We ran PBE+D3(BJ) on a neutral vacancy on the vanadium sublattice (site 2 of 2) in W2V2S5Te3 in Cm (24-atom cell) and found that its average nearest-neighbor outward relaxation at the defect site is -0.076 angstrom and its largest displacement of a host atom is 0.263 angstrom.
We ran GGA-PBE on a neutral Sc vacancy in In2ScN3 in Cmc21 (24-atom cell) and found that its average nearest-neighbor outward relaxation at the defect site is 0.297 angstrom and its largest displacement of a host atom is 0.326 angstrom.
We ran GGA-PBEsol on a neutral vacancy on the gallium sublattice (site 1 of 2) in defect chalcopyrite mercury gallium selenide in I-4 (35-atom cell) and found that its average nearest-neighbor outward relaxation at the defect site is -0.319 angstrom and its largest displacement of a host atom is 0.895 angstrom.
When a neutral vacancy on the hafnium sublattice in monoclinic hafnium oxide (24-atom cell) is calculated with GGA-PBEsol, the average nearest-neighbor outward relaxation at the defect site is 0.191 angstrom and the largest displacement of a host atom is 0.437 angstrom.
We ran GGA-PBE on a neutral vacancy on the nitrogen sublattice (site 4 of 8) in ordered Ge1.5Si1.5N4 in Pm (28-atom cell) and found that its average nearest-neighbor outward relaxation at the defect site is -0.018 angstrom and its largest displacement of a host atom is 0.034 angstrom.
When a neutral vacancy on the aluminum sublattice (next to 8 Al, 1 Nb and 3 Ti) in TiNbAl6 in C2/m (24-atom cell) is calculated with GGA-PBEsol, the average nearest-neighbor outward relaxation at the defect site is -0.038 angstrom and the largest displacement of a host atom is 0.130 angstrom.
We ran GGA-PBEsol on a neutral molybdenum antisite on the platinum site in MoPt in P-6m2 (under -1% of biaxial strain in the (0001) plane, 36-atom cell) and found that its average nearest-neighbor outward relaxation at the defect site is -0.008 angstrom and its largest displacement of a host atom is 0.038 angstrom.
We ran r²SCAN on a neutral vacancy on the oxygen sublattice in cadmium oxide in F-43m (32-atom cell) and found that its average nearest-neighbor outward relaxation at the defect site is -0.245 angstrom and its largest displacement of a host atom is 0.245 angstrom.